DFT results

Nowotny–Juza CdLiP / r²SCAN+D4 / lattice constant a 6.068 Å; vs expt.: a = 6.1 Å (MgAgAs type)
spinel manganese thiochromite (space group Fd-3m, cubic) / r²SCAN+D4 / lattice constant a 10.058 Å; vs expt.: a = 10.129 Å (spinel)
Pd3P2S8 (space group P-3m1) / vdW-DF-cx / lattice constant a 6.820 Å / lattice constant c 7.258 Å; vs expt.: a = 6.836, c = 7.239 Å (trigonal, single crystal)
erbium vanadate (ErVO₄) (space group I4₁/amd, tetragonal) / rVV10 / lattice constant a 7.132 Å / lattice constant c 6.317 Å; vs expt.: a = 7.103, c = 6.305 Å (zircon)